{"compound": "CH3CH2CH3(ads) → CH3CH2CH2(ads) + H(ads) on the Ru(10-11) surface", "method": "optB88-vdW//rev-vdW-DF2", "remark": "the same calculation in rev-vdW-DF2 missed its lab check", "intrinsic activation energy of the surface step, from the adsorbed reactant [eV]": 0.62, "apparent activation energy relative to the gas-phase reactant [eV]": 0.09}
{"compound": "dissociation step *SiH(CH3)3 → *SiH(CH3)2 + *CH3 on the (110) facet of Mo", "method": "r2SCAN+rVV10//rev-vdW-DF2", "remark": "the same calculation in rev-vdW-DF2 missed its lab check; it probably has a faster way to split", "intrinsic activation energy of the surface step, from the adsorbed reactant [eV]": 0.61, "apparent activation energy relative to the gas-phase reactant [eV]": 0.07}